First-principles data

trigonal Pb2ZnI6 (P-31m) by SCAN+rVV10 -> directionally averaged hole effective mass (harmonic mean) 0.635 m₀
orthorhombic Al2BiSbO8 (Cmmm) by LDA -> directionally averaged hole effective mass (harmonic mean) 1.270 m₀, Voigt–Reuss–Hill shear modulus 112.8 GPa, aggregate Young's modulus Y (VRH) 287.7 GPa, isotropic Poisson ratio (VRH) 0.275, longitudinal sound velocity v_l (polycrystalline) 7.317 km s⁻¹
RbCdIrI4Cl2 (C2) by r2SCAN (remark: doubtful) -> directionally averaged hole effective mass (harmonic mean) 1.759 m₀
rhombohedral SrHfF6 (R-3m) by r2SCAN+rVV10 (remark: doubtful) -> directionally averaged hole effective mass (harmonic mean) 2.876 m₀
orthorhombic BAl3P3As (Pmm2) by r2SCAN -> directionally averaged hole effective mass (harmonic mean) 0.327 m₀
ScAl5N6 (P31m) by PBEsol (remark: doubtful) -> directionally averaged hole effective mass (harmonic mean) 1.138 m₀
rhombohedral TlHCl2 (R-3m) by r2SCAN -> directionally averaged hole effective mass (harmonic mean) 2.699 m₀
monoclinic NbVO5 (P21/m) by r2SCAN+D3(BJ)-ATM (remark: doubtful) -> directionally averaged hole effective mass (harmonic mean) 2.200 m₀
tetragonal BaGa2Se4 (I4/m) by r2SCAN (remark: doubtful) -> directionally averaged hole effective mass (harmonic mean) 0.826 m₀
tetragonal RbCuCl2 (P4/nmm) by PBEsol (remark: doubtful) -> directionally averaged hole effective mass (harmonic mean) 1.955 m₀
rhombohedral YSc2Ga2N5 (R-3m) by r2SCAN -> directionally averaged hole effective mass (harmonic mean) 0.679 m₀
CsRbK2OI2 (I4mm) by r2SCAN (remark: doubtful) -> directionally averaged hole effective mass (harmonic mean) 2.058 m₀